{"compound": "NaPbTiBiO6", "space_group": "#216", "method": "DFT-r2SCAN", "remark": "doubtful", "hole mass (harmonic mean over directions) [m_e]": 1.618}
{"compound": "Ag2PbSiSe2Te2", "space_group": "#5", "method": "DFT-r2SCAN", "hole mass (harmonic mean over directions) [m_e]": 0.506}
{"compound": "AsSe", "space_group": "#14", "method": "SCAN", "hole mass (harmonic mean over directions) [m_e]": 0.808}
{"compound": "CH3Cl3Sn", "space_group": "#62", "system": "under 4 GPa pressure", "method": "rVV10", "remark": "doubtful", "hole mass (harmonic mean over directions) [m_e]": 1.252}
{"compound": "GaSiSbN4", "space_group": "#146", "method": "DFT (LDA)", "hole mass (harmonic mean over directions) [m_e]": 1.313}
{"compound": "C9H8BrNO2", "space_group": "P-1", "system": "at 4 GPa", "method": "rVV10", "hole mass (harmonic mean over directions) [m_e]": 0.888}
{"compound": "C10H12N4O5Te", "space_group": "#1", "method": "rVV10", "remark": "doubtful", "hole mass (harmonic mean over directions) [m_e]": 3.811}
{"compound": "Mg2SiO4", "space_group": "C2/m", "method": "DFT-PBEsol", "hole mass (harmonic mean over directions) [m_e]": 4.098, "median energy of the optical transitions [eV]": 11.81}
{"compound": "W3S2Se2Te2", "space_group": "#156", "system": "under 1.5 GPa pressure", "method": "r2SCAN+D3(BJ)", "hole mass (harmonic mean over directions) [m_e]": 0.885}
{"compound": "SiO2", "space_group": "#1", "system": "-1% [100] uniaxial strain", "method": "DFT-r2SCAN", "remark": "doubtful", "hole mass (harmonic mean over directions) [m_e]": 4.757}
{"compound": "Ba3SnS4", "space_group": "#25", "method": "GLLB-SC", "hole mass (harmonic mean over directions) [m_e]": 0.770}
{"compound": "SiSe2", "space_group": "Ibam", "method": "DFT (LDA)", "hole mass (harmonic mean over directions) [m_e]": 1.481}
{"compound": "t-HfO2", "system": "-1.6% [110] uniaxial strain", "method": "DFT-r2SCAN", "remark": "doubtful", "hole mass (harmonic mean over directions) [m_e]": 1.193}
{"compound": "MgHgZn2TeSe3", "space_group": "#8", "system": "biaxial ε∥ = -1.5%, (001) plane", "method": "DFT-r2SCAN", "hole mass (harmonic mean over directions) [m_e]": 0.280, "energy relative to the unstrained cell [meV/atom]": 2.272, "mean in-plane stress, positive in tension [GPa]": -0.883}
{"compound": "Y6IrO12", "space_group": "#148", "method": "DFT-PBEsol", "hole mass (harmonic mean over directions) [m_e]": 2.804, "largest spin moment on one atom [μB]": 1.546}
{"compound": "Rb2SeCl4Br2", "space_group": "#139", "system": "constrained to the Rb2SCl4Br2 lattice", "method": "DFT-PBEsol", "hole mass (harmonic mean over directions) [m_e]": 1.348}
{"compound": "HP2-SiS2", "method": "TPSS", "remark": "doubtful", "hole mass (harmonic mean over directions) [m_e]": 1.667}
{"compound": "ZnHgSi2P4", "space_group": "I-4", "method": "DFT-r2SCAN", "hole mass (harmonic mean over directions) [m_e]": 0.291}
{"compound": "Pb4MgS3Se2", "space_group": "I4mm", "method": "r2SCAN+rVV10", "hole mass (harmonic mean over directions) [m_e]": 0.278}
{"compound": "C4Br2F6Te", "space_group": "#15", "system": "constrained to the C4Cl2F6Te lattice", "method": "AM05", "remark": "doubtful", "hole mass (harmonic mean over directions) [m_e]": 2.016}
{"compound": "C6H16I2N2Pd", "space_group": "#15", "system": "under 1 GPa pressure", "method": "r2SCAN+rVV10", "remark": "doubtful", "hole mass (harmonic mean over directions) [m_e]": 1.986}
{"compound": "Be2SnGePAs3", "space_group": "P1", "system": "at 1.5 GPa", "method": "GLLB-SC", "hole mass (harmonic mean over directions) [m_e]": 0.208}
{"compound": "C18H16O4S2", "space_group": "#14", "method": "HLE16", "remark": "doubtful", "hole mass (harmonic mean over directions) [m_e]": 8.792}
{"compound": "C-type Lu2Si2O7", "system": "under 4.5 GPa pressure", "method": "TM", "hole mass (harmonic mean over directions) [m_e]": 2.581}